First-principles data

Within r²SCAN, ordered GaP₀.₅As₀.₅ (No. 31) is found to have an energy of formation of -0.5 eV per atom. VPtS₂Se₂ (No. 12) was studied in PBE+D3(BJ), where its lattice constant a equals 12.03 Å, its lattice constant b equals 3.472 Å, its lattice constant c equals 6.127 Å, its density equals 6.896 g/cm³, its mean distance to the nearest neighbour equals 2.418 Å and its β of the conventional cell equals 118.2 °.